Simulation summary

DFT (r2SCAN) gives cleavage through a sheet of Sb on Si sites in the (100) plane of Si (Fd-3m) (1.69 Sb per nm² or 1 per 4 primitive cells of the plane, neutral cell, cut between atomic planes 1.36 Å apart) (remark: not checked against measurements) a change in the rigid work of separation per Sb atom (from the pure crystal's) of -3.11 eV, a peak traction (in rigid separation) of 31.5 GPa and a relative change in the peak traction (from the pure crystal's) of -6.6 %.